Calculated properties

Calculations on Fe4Al [I4/m, #87] with r2SCAN yield a magnetic moment of 2.03 μ_B/atom.
Calculations on Li2EuGeSeS3 [Cm, #8] with r2SCAN yield a magnetic moment of 0.00 μ_B/atom.